substitutional chlorine impurity (Cl_O) in an amorphous oxide of In and Zn in the atomic ratio 2:1, mean of the values at the individual sites
functional: DD-PBE0
remark: a learned potential made the glass; not checked against measurements; only 4 of 8 sites gave a value; a lower hop is often missed; one hop doesn't show how mobile it is; the sites that gave a value needn't be typical
lowest Cl hopping barrier, q = +1: 1.58 eV

H_i in a-Sn-Zn-O (Sn:Zn = 1:2), mean of the values at the individual sites
functional: DD-PBE0
remark: a learned potential made the glass; not checked against measurements; only 6 of 18 sites gave a value; in r2SCAN it would probably ionise first at some sites
min. single-hop energy barrier for hydroxyl formation from H bound to metal, charge state -1: 0.90 eV

a-In-Sn-Zn-O (In:Sn:Zn = 3:1:2) containing an H_i defect, mean of the values at the individual sites
functional: DD-PBE0
remark: a learned potential made the glass; not checked against measurements
lowest one-hop O–O proton transfer barrier, q = +1: 0.62 eV

a-In-Ga-Zn-O (In:Ga:Zn = 1:1:4) containing an O_i defect, mean of the values at the individual sites
functional: DD-PBE0
remark: a learned potential made the glass; not checked against measurements; it may sooner change its charge at some sites; a lower hop is often missed
lowest single-hop barrier (charge -2, the spare oxide ion moves on): 0.70 eV

V_O filled by one H in amorphous Sn-Zn-O, Sn:Zn = 2:1, mean of the values at the individual sites
functional: HISS
remark: a learned potential made the glass; not checked against measurements
smallest activation energy for an elementary H jump between metal cations, charge state +1: 2.05 eV

Cl on O's site in amorphous In-Ga-Zn oxide (In:Ga:Zn = 5:1:6), mean over sites
functional: HSE06 (relaxed in HSE06)
remark: a learned potential made the glass; not checked against measurements; a lower hop is often missed; one hop doesn't show how mobile it is; the sites that gave a value needn't be typical
lowest Cl hopping barrier, q = +1: 1.52 eV

H_i in a-Ga-Sn-O (Ga:Sn = 1:1), mean of the values at the individual sites
functional: HSE06 (relaxed in HSE06)
remark: a learned potential made the glass; not checked against measurements; in r2SCAN it would probably ionise first at some sites
smallest activation energy for an elementary H jump between metal cations, charge state -1: 1.16 eV

H_i in a-In-Hf-O (In:Hf = 5:1), mean of the values at the individual sites
functional: HSE06 (relaxed in HSE06)
remark: a learned potential made the glass; not checked against measurements; only 7 of 18 sites gave a value; in r2SCAN it would probably ionise first at some sites; a larger cell would probably lower r2SCAN's barrier at some sites
min. single-hop energy barrier for hydroxyl formation from H bound to metal, charge state -1: 0.86 eV

vacant O site in amorphous In–La oxide (In:La = 5:1), 7-site average, 3 In + 1 La around O
functional: HSE
remark: a learned potential made the glass; not checked against measurements
lowest one-hop vacancy diffusion barrier, q = +2: 0.27 eV

interstitial H in loosely packed, low-density amorphous InGaZnO4 (5.24 g/cm³), average of 4 sites, each surrounded by 1 In + 1 Zn
functional: HSE
remark: a learned potential made the glass; not checked against measurements; in r2SCAN it would probably ionise first at some sites
smallest activation energy for an elementary H jump between metal cations, charge state -1: 0.51 eV

O_i in a-In-Zn-O (In:Zn = 1:2), mean over 3 sites with 1 In + 3 Zn around the defect's anion
functional: HSE
remark: a learned potential made the glass; not checked against measurements; it may sooner change its charge at some sites; a lower hop is often missed
lowest single-hop barrier (charge -2, the spare oxide ion moves on): 0.97 eV

interstitial H in amorphous In-Ga-Sn oxide (In:Ga:Sn = 4:1:1), mean over sites
functional: DD-PBE0
remark: a learned potential made the glass; not checked against measurements
lowest one-hop O–O proton transfer barrier, q = +1: 0.83 eV

vacant O site in amorphous Ga–Zn oxide (Ga:Zn = 1:5), 3-site average, 2 Ga + 1 Zn around O
functional: HSE
remark: a learned potential made the glass; not checked against measurements
lowest one-hop vacancy diffusion barrier, q = +2: 0.84 eV

an O vacancy holding one H in amorphous In-Sn-Zn oxide (In:Sn:Zn = 4:1:1), mean over sites
functional: DD-PBE0
remark: a learned potential made the glass; not checked against measurements; in r2SCAN it would probably ionise first at some sites
smallest activation energy for an elementary H jump between metal cations, charge state +1: 1.49 eV
min. single-hop energy barrier for hydroxyl formation from H bound to metal, charge state +1: 0.97 eV

interstitial F in amorphous In-Zn oxide (In:Zn = 1:1), mean over 3 sites with 1 In + 1 Zn around the defect's anion
functional: HSE
remark: a learned potential made the glass; not checked against measurements; a lower hop is often missed; one hop doesn't show how mobile it is
lowest F hopping barrier, q = -1: 0.76 eV

an interstitial O2 molecule in amorphous Ga2O3, mean over sites beside voids
functional: HSE06 (relaxed in HSE06)
remark: a learned potential made the glass; not checked against measurements; only 4 of 8 sites gave a value; it may sooner change its charge at most sites; a lower hop is often missed; one hop doesn't show how mobile it is; the sites that gave a value needn't be typical
lowest single-hop migration barrier of O2 in charge state 0: 2.79 eV

a-In-Sn-Zn-O (In:Sn:Zn = 1:1:1) containing an H_i defect, mean of the values at the individual sites
functional: DD-PBE0
remark: a learned potential made the glass; not checked against measurements; in r2SCAN it would probably ionise first at some sites; a larger cell would probably lower r2SCAN's barrier at some sites
smallest activation energy for an elementary H jump between metal cations, charge state -1: 1.01 eV